Computed values

Calculations on the reaction O-H* + PCl3 → O-PCl2* + HCl on dried amorphous SiO2, with strained, exposed Si and 1.4 free OH per nm² (1.45 nm² cell) with HSE06-D3(BJ)//r²SCAN+rVV10 (remark: not checked against measurements; one patch of a glass that a learned potential made; the slab has a lower form) yield a reaction energy from the separated reactants to the adsorbed products of -0.74 eV, a ΔE_rxn (separated reactants → separated products) of -0.50 eV and an energy of desorption of the volatile product of 0.25 eV.

Calculations on Pd2CaP2 (space group #139) (r2SCAN lattice parameters and atomic positions) with PBEsol yield a (ρ₀λ)_a, constant mean free path of 16.2 ×10⁻¹⁶ Ω m², a c-axis ρ₀λ figure of merit in the constant-mean-free-path approximation of 9.54 ×10⁻¹⁶ Ω m² and a product of bulk resistivity and electron mean free path ρ0λ (constant λ, conductivity averaged over directions) of 13.1 ×10⁻¹⁶ Ω m².